crystal, case, theory, remark, result
amorphous indium gallium zinc oxide with an atomic ratio of In:Ga:Zn = 4:2:3, "O atom (bonded to 1 In, 1 Ga and 1 Zn; 2.78 Å from the defect) at interstitial H (charge -1; as a hydroxyl; nearest metals Zn at 2.3 Å, Ga at 2.3 Å, Zn at 2.6 Å, Zn at 2.7 Å and In at 2.7 Å)", HSE06 on r2SCAN geometries, "such values missed their lab check; a learned potential made the glass; metals trap two of the electrons, and in HSE06 such forms are almost never as stable as charge +1", nuclear quadrupole coupling constant C_Q of ¹⁷O 5.07 MHz
amorphous indium gallium zinc oxide with an atomic ratio of In:Ga:Zn = 3:1:1, "O atom (bonded to 3 In and 1 Ga at 1.90 to 2.24 Å), quenched, defect-free, sample ID 4", r2SCAN with semicore states, such values missed their lab check; a learned potential made the glass, nuclear quadrupole coupling constant C_Q of ¹⁷O -1.87 MHz
amorphous InGaZnO4, "O atom (bonded to 1 In and 2 Zn; 3.48 Å from the defect) at an O vacancy (charge 0; the missing O was bonded to 1 In and 3 Zn; nearest metals In at 1.6 Å, Zn at 1.8 Å, Zn at 2.2 Å, Zn at 2.6 Å and In at 3.2 Å)", LAK on r2SCAN geometries, such values missed their lab check; a learned potential made the glass, nuclear quadrupole coupling constant C_Q of ¹⁷O 2.28 MHz
"gallium zinc oxide (amorphous, 1 Ga per 1 Zn)", "O atom (bonded to 1 Ga and 2 Zn at 1.83 to 1.97 Å) (the higher in coupling of 2 such), quenched, defect-free, sample ID 1", LAK on r2SCAN geometries, such values missed their lab check; a learned potential made the glass, nuclear quadrupole coupling constant C_Q of ¹⁷O 3.82 MHz
"indium gallium oxide (amorphous, 1 In per 2 Ga)", "O atom (bonded to 1 In and 3 Ga; 2.56 Å from the defect) at an O vacancy holding one H (charge +1; as H on metal; the missing O was bonded to 2 In and 2 Ga; nearest metals Ga at 1.8 Å, Ga at 2.2 Å, In at 2.3 Å, In at 2.7 Å and Ga at 3.5 Å)", r2SCAN, such values missed their lab check; a learned potential made the glass; includes a lasting rearrangement of the glass, nuclear quadrupole coupling constant C_Q of ¹⁷O -2.69 MHz; ηQ 0.74
amorphous Ga2O3, "O atom (bonded to 3 Ga; 2.83 Å from the defect) at an O vacancy holding one H (charge -1; as H on metal; the missing O was bonded to 3 Ga; nearest metals Ga at 1.3 Å, Ga at 1.6 Å, Ga at 2.6 Å, Ga at 3.5 Å and Ga at 3.5 Å)", HSE06 on r2SCAN geometries, "such values missed their lab check; a learned potential made the glass; metals trap two of the electrons, and in HSE06 such forms are almost never as stable as charge +1", nuclear quadrupole coupling constant C_Q of ¹⁷O 5.55 MHz
amorphous indium gallium zinc oxide with an atomic ratio of In:Ga:Zn = 1:1:2, "O atom (bonded to 1 In and 3 Zn; to 1 In and 2 Zn without the defect; 3.19 Å from the defect) at interstitial H (charge -1; as a hydroxyl; nearest metals Zn at 2.3 Å, Zn at 2.5 Å, Zn at 2.6 Å, In at 2.9 Å and Zn at 2.9 Å)", HSE06 on r2SCAN geometries, "such values missed their lab check; a learned potential made the glass; it may ionize in a larger cell; metals trap two of the electrons, and in HSE06 such forms are almost never as stable as charge +1; includes a lasting rearrangement of the glass", nuclear quadrupole coupling constant C_Q of ¹⁷O -3.55 MHz
amorphous indium gallium zinc oxide with an atomic ratio of In:Ga:Zn = 2:2:1, "O atom (bonded to 2 Ga and 1 Zn at 1.84 to 1.95 Å), quenched, defect-free, sample ID 7", LAK on r2SCAN geometries, such values missed their lab check; a learned potential made the glass, nuclear quadrupole coupling constant C_Q of ¹⁷O 5.61 MHz
amorphous indium gallium zinc oxide with an atomic ratio of In:Ga:Zn = 2:1:2, "O atom (bonded to 3 In and 1 Ga at 1.90 to 2.24 Å), quenched, defect-free, sample ID 3", LAK on r2SCAN geometries, such values missed their lab check; a learned potential made the glass, nuclear quadrupole coupling constant C_Q of ¹⁷O -1.78 MHz
amorphous indium gallium zinc oxide with an atomic ratio of In:Ga:Zn = 2:1:1, "O atom (bonded to 2 In and 2 Zn; 2.43 Å from the defect) at interstitial H (charge -1; as H on metal; nearest metals Zn at 1.7 Å, In at 2.0 Å, Ga at 2.7 Å, In at 3.2 Å and In at 3.3 Å)", r2SCAN, such values missed their lab check; a learned potential made the glass; usually not the lowest form at this charge, nuclear quadrupole coupling constant C_Q of ¹⁷O -3.08 MHz; ηQ 0.45
"indium zinc oxide (amorphous, 1 In per 5 Zn)", "O atom (bonded to 4 Zn; 3.50 Å from the defect) at an O vacancy (charge 0; the missing O was bonded to 1 In and 3 Zn; nearest metals Zn at 1.6 Å, Zn at 1.7 Å, In at 2.2 Å, Zn at 2.6 Å and Zn at 3.1 Å)", LAK on r2SCAN geometries, such values missed their lab check; a learned potential made the glass, nuclear quadrupole coupling constant C_Q of ¹⁷O -2.55 MHz
amorphous In-Zn oxide (In:Zn = 5:1), "O atom (bonded to 3 In and 1 Zn at 2.07 to 2.26 Å), defect-free, quenched sample 1", r2SCAN with semicore states, such values missed their lab check; a learned potential made the glass, nuclear quadrupole coupling constant C_Q of ¹⁷O 2.86 MHz